Calculated properties

Calculations on CoInSn3 [C2/m] with r²SCAN yield a permittivity at 633 nm (ε1) of -2.7 and a permittivity at 633 nm (ε2) of 45.

Calculations on Pd3AgAu4 [I4/mmm] with r²SCAN yield a computed band gap of 0.00 eV.